{"compound": "S at the Σ7 (21-30)[0001] symmetric tilt grain boundary in hcp Ru", "system": "substituting for Ru 0.9 Å from the boundary plane, one solute atom per 0.61 nm²", "method": "r²SCAN", "remark": "this method missed its lab check", "segregation energy relative to a substitutional site in bulk Ru (negative = favorable segregation) [eV]": -1.87}